When the neutral Ge vacancy (V_Ge) (site 2 of 5) in SnGe₁₁ [C222] (24-atom supercell, Sn-rich conditions) is calculated with DFT (r2SCAN), the formation energy E_f is 2.69 eV.
When the neutral Al vacancy (V_Al) (site 1 of 2) in AlGaIn₂Sb₄ [Pm] (32-atom cell, μi = μi(pure element)) is calculated with SOGGA11 (remark: doubtful: it includes the strain energy of another functional's geometry), the formation energy E_f is 2.31 eV.
We ran hybrid DFT (HSE06) on the neutral Y vacancy (V_Y) (site 3 of 3) in Y₈S₇ [I4/mmm] (30-atom supercell, S-rich conditions) (remark: doubtful: it includes the strain energy of another functional's geometry) and found that its formation energy E_f is -2.52 eV.
We ran DFT (r2SCAN) on a neutral Y vacancy (next to 10 Al, 2 Au, 3 Pd and 2 Y) in Y2PdAuAl4 [Amm2] (32-atom cell, from the pure elements) and found that its formation energy E_f is 3.24 eV.
When the neutral In vacancy (V_In) in Sn₂InSe₄ [I4̄2d] (28-atom cell, μi = μi(pure element)) is calculated with vdW-DF2 (remark: doubtful: it includes the strain energy of another functional's geometry), the formation energy E_f is 1.15 eV.
When a neutral Ti-on-Ta antisite in Ti3TaWC5 [R3m] (40-atom cell, from the pure elements) is calculated with DFT-PBEsol, the formation energy E_f is -0.52 eV.
When a neutral Al-on-Ti antisite (next to 6 Al, 4 Pd and 4 Ti) in Ti3Pd2Al2 [R-3m] (28-atom cell, from the pure elements) is calculated with DFT (r2SCAN), the formation energy E_f is -0.15 eV.
We ran MACE-MPA-0 (machine-learned potential) on the neutral Cr vacancy (V_Cr) in Co₂FeCr [P4/mmm] (32-atom cell, μi = μi(pure element)) and found that its formation energy E_f is 1.78 eV.
When the neutral Bi vacancy (V_Bi) in Y₃As₂Bi [P3̄m1] (24-atom cell, μi = μi(pure element)) is calculated with SevenNet-l3i5 (machine-learned potential), the formation energy E_f is 2.15 eV.
When the neutral Y vacancy (V_Y) (site 1 of 2) in ZrHfY₂N₄ [P2/m] (64-atom cell, μi = μi(pure element)) is calculated with DFT (LDA) (remark: doubtful: it includes the strain energy of another functional's geometry), the formation energy E_f is 4.10 eV.
We ran GAM on neutral antisite Se on the S sublattice (Se_S) (site 1 of 6) in Zn₃Cd₄S₆Se [R3m] (42-atom cell, μi = μi(pure element)) (remark: doubtful: it includes the strain energy of another functional's geometry) and found that its formation energy E_f is 0.41 eV.
We ran DFT (LDA) on a neutral H interstitial defect (Hᵢ) in BiUTe [P4/nmm] (24-atom cell, μi = μi(pure element)) (remark: doubtful: it includes the strain energy of another functional's geometry) and found that its formation energy E_f is 0.04 eV.